compound  space group  case  theory  remark  result
CsKMg2As2  #99  -  LDA  -  volume 27.3 Å³ per atom
Sn2NbTe2  I4/mmm  -  r2SCAN+D3(BJ)  -  lowest optical phonon at the zone centre (negative if imaginary) 61.47 cm⁻¹
Ti4N3  #65  uniaxial [010] strain of -1.5%  GGA-PBEsol  without LO-TO splitting  highest zone-center phonon frequency 656 cm⁻¹
ZrPd5  #65  -  PBEsol+SOC  -  computed band gap 0.00 eV